Crystal & Space group & System & Theory & Remark & Surface energy [J/m2] \\
\hline
C2 Cr1 Ti1 & R$\bar{3}$m & (11$\bar{2}$0) slab, 5.9 Å film & r2SCAN & doubtful: it includes the strain energy of another functional's geometry & 2.94 \\
Cd1 Se1 Sn1 Te1 & R3m & (11$\bar{2}$0) slab, 6.5 Å film & r²SCAN+SOC & doubtful: it includes the strain energy of another functional's geometry & 0.17 \\